First-principles data

formula  system  method  remark  E_des of the gaseous product [eV]
hydroxylated α-cristobalite SiO2(101) (4.9 OH/nm², single silanols)  etch step (*NH)2(*O)SiF + HF(g) + HF(g) → (*NH)2SiF2 + *OH + HF(g) (HF breaking the Si-O back bond, with a second HF as the proton's relay; NH in place of two of the site's O neighbours), supercell cross-section 1.63 nm²  HSE06-D3(BJ)//r²SCAN+rVV10  not checked against measurements; a better way to the gas may need less  0.49